Simulation summary

With RPBE on rescaled r2SCAN geometries, we obtain for decohesion at a (111) layer of bismuth atoms substituting for copper in Cu (space group Fm3̄m) (Bi coverage 9.04 atoms nm⁻² or 1 per 2 primitive 1×1 cells, no net cell charge, cleavage through a 2.06 Å interlayer gap) (remark: not checked against measurements; the guests by themselves already part the crystal) a change in the work of rigid separation from the pure host value, per bismuth atom of -1.20 eV, a critical stress σc for rigid cleavage, estimated at the r²SCAN peak-stress opening of 4.86 GPa and a relative change in cohesive strength vs. the pure crystal (estimated at the r2SCAN peak-stress separation) of -71.9 %.